short-circuited capacitor of tetragonal P42/nmc ZrO₂(100) with Si-terminated CoSi₂(001) electrodes, 8 cation planes thick, clamped to the polar phase's lattice, pseudocubic indices, fourfold axis in the plane along the polar phase's long axis, fluorite-type CoSi2 strained to fit the film, abrupt single-domain model by r²SCAN+rVV10 (remark: not checked against measurements; the film's middle turned polar) → absolute value of the out-of-plane field Ez in the film 0.1 MV/cm
a shorted capacitor of tetragonal (P4mm) BaTiO3 (001) between SrO-ended SrMoO3(001) electrodes, 17 cation planes thick, ending in TiO2, cubic perovskite SrMoO3 strained to fit the film, abrupt single-domain model by LDA on r²SCAN+rVV10 geometries (remark: not checked against measurements; carriers spilled into the film in r2SCAN+rVV10, so barriers and fields reflect a pinned band edge, not the interface) → electric field in the film perpendicular to the interfaces (positive in the polarisation direction) -1.3 MV/cm
polar o-phase (Pca21) Hf₀.₅Zr₀.₅O₂(001) with RuAl(110) top and bottom contacts shorted together, monodomain ordered-alloy ferroelectric 8 cation layers thick, CsCl-type RuAl constrained to its in-plane lattice, abrupt interfaces, polarization with respect to Fm-3m fluorite by r²SCAN+rVV10 (remark: not checked against measurements) → electric field in the film perpendicular to the interfaces (positive in the polarisation direction) -0.8 MV/cm
MFM capacitor at V = 0 (film: Pca21 Hf₀.₅Zr₀.₅O₂ (001), both electrodes: W (110)), 8 cation planes thick, ordered alloy, bcc W strained to fit the film, abrupt single-domain model, polarization counted from cubic fluorite, with 1/2 O removed for each outermost cation at its top interface, polarized away from the top interface by LDA on r²SCAN+rVV10 geometries (remark: not checked against measurements) → electric field in the film perpendicular to the interfaces (positive in the polarisation direction) 1.5 MV/cm
MFM capacitor at V = 0 (film: Pca21 ZrO₂ (001), both electrodes: Pt (111)), sharp-interface monodomain model, 8 cation planes, fcc Pt strained to the film's in-plane cell, cubic fluorite reference for P by LDA on r²SCAN+rVV10 geometries (remark: not checked against measurements; the electrode is strained by up to 5.3%; an electrode reconstructed) → electric field in the film perpendicular to the interfaces (positive in the polarisation direction) 0.5 MV/cm
SrVO₃(001)/Pca2_1-Hf₀.₅Zr₀.₅O₂(001)/SrVO₃(001) heterostructure in short circuit with VO₂ electrode termination at both interfaces, 8 cation planes thick, ordered alloy, cubic perovskite SrVO3 strained to fit the film, abrupt single-domain model, polarization counted from cubic fluorite by PBEsol on r²SCAN+rVV10 geometries (remark: not checked against measurements; the electrode is strained by up to 6.8%; an electrode reconstructed; sensitive to spin) → electric field in the film perpendicular to the interfaces (positive in the polarisation direction) 0.4 MV/cm
shorted BaTiO₃-based FeCAP (P4mm phase, (001) orientation) with Ir(001) electrodes, 17 cation planes thick, ending in BaO, fcc Ir strained to fit the film, abrupt single-domain model by LDA on r²SCAN+rVV10 geometries (remark: not checked against measurements; carriers spilled into the film in r2SCAN+rVV10, so barriers and fields reflect a pinned band edge, not the interface) → electric field in the film perpendicular to the interfaces (positive in the polarisation direction) 2.4 MV/cm
wurtzite-phase Al₀.₆₇Sc₀.₃₃N(0001) layer between two rhodium (110) contacts held at the same potential, 8 cation layers, ordered zigzag chains of the minority cation, mismatch taken up by straining the fcc Rh, abrupt interfaces, no domain walls by r²SCAN+rVV10 (remark: not checked against measurements; the electrode is strained by up to 5.0%) → electric field in the film perpendicular to the interfaces (positive in the polarisation direction) -5.5 MV/cm
a shorted capacitor of wurtzite AlN (0001) between Mo(110) electrodes, 6 cation planes thick, bcc Mo strained to fit the film, abrupt single-domain model by RPBE on r²SCAN+rVV10 geometries (remark: not checked against measurements; the film is so thin that its interfaces distort its middle) → electric field in the film perpendicular to the interfaces (positive in the polarisation direction) 5.0 MV/cm
wurtzite AlN(0001) film sandwiched between Si-terminated CoSi₂(111) electrodes under short-circuit conditions, 8 cation layers in the film, CoSi₂ (CaF2 prototype) strained to the film's in-plane lattice, sharp-interface monodomain model by LDA on r²SCAN+rVV10 geometries (remark: not checked against measurements; an electrode reconstructed) → electric field in the film perpendicular to the interfaces (positive in the polarisation direction) 2.4 MV/cm
a shorted capacitor of wurtzite AlN (0001) between IrAl(110) electrodes, 8 cation planes thick, CsCl-type IrAl strained to fit the film, abrupt single-domain model by PBEsol on r²SCAN+rVV10 geometries (remark: not checked against measurements; the electrode is strained by up to 5.8%; sensitive to the k-mesh) → electric field in the film perpendicular to the interfaces (positive in the polarisation direction) 0.1 MV/cm
wurtzite-phase Al₀.₆₇Sc₀.₃₃N(0001) layer between two aluminum (111) contacts held at the same potential, 8 cation planes thick, ordered alloy with zigzag chains of the rarer cation, fcc Al strained to fit the film, abrupt single-domain model, with 1 N removed and 1 O added for each outermost cation at its top interface, polarized away from the top interface by PBEsol on r²SCAN+rVV10 geometries (remark: not checked against measurements) → electric field in the film perpendicular to the interfaces (positive in the polarisation direction) 2.6 MV/cm
wurtzite-phase AlN(0001) layer between two tungsten (111) contacts held at the same potential, film: 8 cation layers, single domain, electrodes: BCC W strained to film, interfaces: abrupt by PBEsol on r²SCAN+rVV10 geometries (remark: not checked against measurements) → electric field in the film perpendicular to the interfaces (positive in the polarisation direction) -1.1 MV/cm
wurtzite-phase Al₀.₆₇Sc₀.₃₃N(0001) layer between two platinum (111) contacts held at the same potential, 12 cation layers, ordered zigzag chains of the minority cation, mismatch taken up by straining the fcc Pt, abrupt interfaces, no domain walls by LDA on r²SCAN+rVV10 geometries (remark: not checked against measurements) → electric field in the film perpendicular to the interfaces (positive in the polarisation direction) 1.1 MV/cm
short-circuited TiN(110)/wurtzite AlN(0001)/TiN(110) capacitor, sharp-interface monodomain model, 8 cation planes, TiN (NaCl prototype, Fm-3m) strained to the film's in-plane cell by TASK on r²SCAN+rVV10 geometries (remark: not checked against measurements; the electrode is strained by up to 6.0%) → electric field in the film perpendicular to the interfaces (positive in the polarisation direction) -9.0 MV/cm
short-circuited TiN(001)/wurtzite Al₀.₆₇Sc₀.₃₃N(0001)/TiN(001) capacitor, 8-cation-plane alloy slab with ordered zigzag chains of the minor cation, TiN in the NaCl structure epitaxially strained to the slab, atomically abrupt contacts, no domain walls by r²SCAN+rVV10 (remark: not checked against measurements; the electrode is strained by up to 5.6%; a band edge is near the Fermi level in r2SCAN+rVV10, so carriers may spill into the film) → electric field in the film perpendicular to the interfaces (positive in the polarisation direction) -6.1 MV/cm
wurtzite-phase Al₀.₇₅Sc₀.₂₅N(0001) layer between two copper (111) contacts held at the same potential, 8 cation layers, ordered zigzag chains of the minority cation, mismatch taken up by straining the fcc Cu, abrupt interfaces, no domain walls by PBEsol on r²SCAN+rVV10 geometries (remark: not checked against measurements) → electric field in the film perpendicular to the interfaces (positive in the polarisation direction) 0.3 MV/cm
MFM capacitor at V = 0 (film: Pca21 Hf₀.₅Zr₀.₅O₂ (001), both electrodes: Mo (110)), 8 cation planes thick, ordered alloy, bcc Mo strained to fit the film, abrupt single-domain model, polarization counted from cubic fluorite, with 1/2 O removed for each outermost cation at its top interface, polarized toward the top interface by PBEsol on r²SCAN+rVV10 geometries (remark: not checked against measurements) → electric field in the film perpendicular to the interfaces (positive in the polarisation direction) -3.1 MV/cm
a shorted capacitor of wurtzite Zn0.67Mg0.33O (0001) between Nb-ended NbN(111) electrodes, 8 cation planes thick, ordered alloy with zigzag chains of the rarer cation, rock-salt NbN strained to fit the film, single domain by RPBE on r²SCAN+rVV10 geometries (remark: not checked against measurements; an interface reacted; carriers spilled into the film in r2SCAN+rVV10, so barriers and fields reflect a pinned band edge, not the interface) → electric field in the film perpendicular to the interfaces (positive in the polarisation direction) -3.8 MV/cm
wurtzite GaN(0001) capacitor with N-terminated WN(0001) electrodes under short-circuit boundary conditions, monodomain ferroelectric 8 cation layers thick, NiAs-type WN constrained to its in-plane lattice, abrupt interfaces by PBEsol in Quantum ESPRESSO on r²SCAN+rVV10 geometries (remark: not checked against measurements; an electrode reconstructed) → electric field in the film perpendicular to the interfaces (positive in the polarisation direction) 0.4 MV/cm
shorted PbTiO₃-based FeCAP (P4mm phase, (001) orientation) with Pt(001) electrodes, 17 cation planes thick, ending in TiO2, fcc Pt strained to fit the film, abrupt single-domain model, with Hf in place of all the outermost cations at its top interface, polarized away from the top interface by RPBE on r²SCAN+rVV10 geometries (remark: not checked against measurements) → electric field in the film perpendicular to the interfaces (positive in the polarisation direction) -0.3 MV/cm
a shorted capacitor of polar (Pca21) ZrO2 (001) between Ni-ended NiSi2(001) electrodes, 8 cation planes thick, fluorite-type NiSi2 strained to fit the film, abrupt single-domain model, polarization counted from cubic fluorite by r²SCAN+rVV10 (remark: not checked against measurements; the electrode is strained by up to 5.8%) → electric field in the film perpendicular to the interfaces (positive in the polarisation direction) 0.8 MV/cm
MFM capacitor at V = 0 (film: Pca21 Hf₀.₅Zr₀.₅O₂ (111), both electrodes: Ru (0001)), thickness: 6 cation planes, alloy: ordered, electrodes: hcp Ru strained to the film, model: abrupt single-domain, P reference: cubic fluorite, top interface: +1/4 O per outermost cation, P direction: top to bottom by TASK on r²SCAN+rVV10 geometries (remark: not checked against measurements) → electric field in the film perpendicular to the interfaces (positive in the polarisation direction) 1.1 MV/cm
ferroelectric Pca2_1 Hf₀.₅Zr₀.₅O₂(001) film sandwiched between C-terminated TaC(111) electrodes under short-circuit conditions, 8 cation planes thick, ordered alloy, rock-salt TaC strained to fit the film, single domain, polarization counted from cubic fluorite by PBEsol on r²SCAN+rVV10 geometries (remark: not checked against measurements; an electrode reconstructed; an interface reacted) → electric field in the film perpendicular to the interfaces (positive in the polarisation direction) 1.0 MV/cm